Q: What does GLLB-SC give for orthorhombic ordered Cd0.5Mg0.25Zn0.25Se0.25Te0.75 (Pmm2, orthorhombic) (2/2 superlattice)?
A: The average electron effective mass is 0.12 m₀.

Task: estimate the LAK result for rhombohedral Mo1 Se1 Te1 (R3m, rhombohedral).
Answer: average electron effective mass 0.50 m₀

Q: What does r2SCAN+D3(BJ) give for SiGeS4 (Pccm) (1 + 1 superlattice)?
A: The average electron effective mass is 0.84 m₀.

Q: What does PBE+D3(BJ) give for trigonal ordered Hf0.5Zr0.5SnS3Se (P3m1, trigonal) (1/1 superlattice)?
A: The average electron effective mass is 0.56 m₀.